Computed values

r2SCAN-D4/SMD//B3LYP-D4 gives the aqueous oxidation of the Si-Si bond of SiH2-SiH2 in the ring SiH2(SiH2)3 (a cluster model of amorphous silicon) by H2O2 (etchant conc. 1 M, single-step oxidation, 3 added explicit H₂O) (remark: this method missed its lab check; the change with temperature is unreliable) a log10 of the per-bond transition state theory rate in s⁻¹ at 80 °C in 1 M etchant of 1.6.
transition-state theory on rev-vdW-DF2//r2SCAN+rVV10 predicts that the reaction O-H* + Ru(EtCp)(dmpd) → O-Ru(EtCp)* + Hdmpd (Ru(EtCp)(dmpd) = (2,4-dimethylpentadienyl)(ethylcyclopentadienyl)ruthenium) on Cu2O(100) with bridging OH at an areal density of 5.6/nm², standing in for copper's native oxide (supercell area 1.43 nm², p_gas = 10 Pa) (remark: this method missed its lab check on sticking probabilities; crowded by its periodic images; the saddle may be that of another motion) has a log10 of the site-normalized net reaction rate in s⁻¹ at 150 °C, with competing channels neglected of -6.4, a log10 of the site-normalized net reaction rate in s⁻¹ at 250 °C, with competing channels neglected of -5.5, a log10 of the site-normalized net reaction rate in s⁻¹ at 350 °C, with competing channels neglected of -4.9 and a log10 of the site-normalized net reaction rate in s⁻¹ at 450 °C, with competing channels neglected of -4.5.